Simulation summary

[GGA-PBE] HZO (HfZrO4) (space group Cmmm), (010) facet, 6.9 Å thick film: mean NN distance = 2.005 angstrom, height difference between the highest and lowest nuclei in the film = 6.366 angstrom, shortest interatomic distance d_min = 1.933 angstrom
[GGA-PBEsol] NbVO4 (110) (space group I4_1md), 4.7 Å thick film: mean NN distance = 1.851 angstrom, height difference between the highest and lowest nuclei in the film = 4.450 angstrom, shortest interatomic distance d_min = 1.833 angstrom
[GGA-PBEsol] AuCuSn2 (11-20) (space group P-3m1), 6.3 Å thick film: mean NN distance = 2.648 angstrom, height difference between the highest and lowest nuclei in the film = 4.228 angstrom, shortest interatomic distance d_min = 2.607 angstrom
[GGA-PBE] MnP-type nickel monosilicide (100) (space group Pnma), 7.8 Å thick film: mean NN distance = 2.282 angstrom, height difference between the highest and lowest nuclei in the film = 6.849 angstrom, shortest interatomic distance d_min = 2.245 angstrom
[GGA-PBEsol] WIrO4 (100) (space group Cmmm), 9.8 Å thick film: mean NN distance = 1.938 angstrom, height difference between the highest and lowest nuclei in the film = 9.269 angstrom, shortest interatomic distance d_min = 1.812 angstrom
[DFT-LDA] Ga2AsBi (11-20) (space group R3m), 8.4 Å thick film: mean NN distance = 2.495 angstrom, height difference between the highest and lowest nuclei in the film = 7.386 angstrom, shortest interatomic distance d_min = 2.422 angstrom
[GGA-PBE] Al2PAs (11-20) (space group R-3m), 5.5 Å thick film: mean NN distance = 2.537 angstrom, height difference between the highest and lowest nuclei in the film = 3.771 angstrom, shortest interatomic distance d_min = 2.482 angstrom
[GGA-PBE] SiPb (space group P63mc), (11-20) surface, 8.8 Å film: mean NN distance = 2.697 angstrom, height difference between the highest and lowest nuclei in the film = 7.188 angstrom, shortest interatomic distance d_min = 2.684 angstrom
[GGA-PBE] InGaAlAs3 (space group Imm2), (010) surface, 4.2 Å film: mean NN distance = 2.463 angstrom, height difference between the highest and lowest nuclei in the film = 3.143 angstrom, shortest interatomic distance d_min = 2.418 angstrom
[GGA-PBEsol] ZrTiSi2 (100) (space group Pmn2_1), 3.7 Å thick film: mean NN distance = 2.505 angstrom, height difference between the highest and lowest nuclei in the film = 2.087 angstrom, shortest interatomic distance d_min = 2.392 angstrom
[GGA-PBEsol] GaAlO3 (11-20) (space group R3c), 7.3 Å thick film: mean NN distance = 1.846 angstrom, height difference between the highest and lowest nuclei in the film = 6.851 angstrom, shortest interatomic distance d_min = 1.759 angstrom
[GGA-PBEsol] CoFe (10-10) (space group R-3m), 5.7 Å thick film: mean NN distance = 2.392 angstrom, height difference between the highest and lowest nuclei in the film = 4.788 angstrom, shortest interatomic distance d_min = 2.337 angstrom
[GGA-PBE] GaAlNAs (11-20) (space group P3m1), 3.6 Å thick film: mean NN distance = 1.973 angstrom, height difference between the highest and lowest nuclei in the film = 2.903 angstrom, shortest interatomic distance d_min = 1.806 angstrom
[DFT-LDA] Ga2PSb (11-20) (space group R3m), 4.0 Å thick film: mean NN distance = 2.356 angstrom, height difference between the highest and lowest nuclei in the film = 2.937 angstrom, shortest interatomic distance d_min = 2.273 angstrom
[GGA-PBE] cristobalite-type germania (001) (space group P4_12_12), 7.3 Å thick film: mean NN distance = 1.743 angstrom, height difference between the highest and lowest nuclei in the film = 6.879 angstrom, shortest interatomic distance d_min = 1.661 angstrom
[r2SCAN meta-GGA] Al4GeO8 (001) (space group C2/m), 15.1 Å thick film: mean NN distance = 1.783 angstrom, height difference between the highest and lowest nuclei in the film = 14.28 angstrom, shortest interatomic distance d_min = 1.710 angstrom
[GGA-PBE] AgAl (11-20) (space group P-6m2), 7.4 Å thick film: mean NN distance = 2.708 angstrom, height difference between the highest and lowest nuclei in the film = 5.782 angstrom, shortest interatomic distance d_min = 2.677 angstrom
[DFT-LDA] L11 NiCu (10-10), 5.6 Å thick film: mean NN distance = 2.382 angstrom, height difference between the highest and lowest nuclei in the film = 4.730 angstrom, shortest interatomic distance d_min = 2.325 angstrom
[GGA-PBEsol] BiSb3 (11-20) (space group R3m), 6.6 Å thick film: mean NN distance = 2.824 angstrom, height difference between the highest and lowest nuclei in the film = 4.231 angstrom, shortest interatomic distance d_min = 2.686 angstrom
[GGA-PBEsol] CdHgZn2S4 (010) (space group Cm), 3.9 Å thick film: mean NN distance = 2.296 angstrom, height difference between the highest and lowest nuclei in the film = 2.617 angstrom, shortest interatomic distance d_min = 2.238 angstrom
[GGA-PBEsol] WMoSi4 (space group C2/m), (100) surface, 7.8 Å film: mean NN distance = 2.538 angstrom, height difference between the highest and lowest nuclei in the film = 6.323 angstrom, shortest interatomic distance d_min = 2.528 angstrom
[GGA-PBE] CSi2 (010) (space group C2/m), 6.5 Å thick film: mean NN distance = 1.751 angstrom, height difference between the highest and lowest nuclei in the film = 4.869 angstrom, shortest interatomic distance d_min = 1.413 angstrom
[GGA-PBEsol] Li2SbNbO6 (11-20) (space group R-3), 10.3 Å thick film: mean NN distance = 1.924 angstrom, height difference between the highest and lowest nuclei in the film = 9.863 angstrom, shortest interatomic distance d_min = 1.764 angstrom
[r²SCAN+D3(BJ)] 1T'-molybdenum ditelluride, two-dimensional crystal, 2L: mean NN distance = 2.733 angstrom, thickness d from the bottommost to the topmost atom = 11.20 angstrom, average interlayer distance d = 7.102 angstrom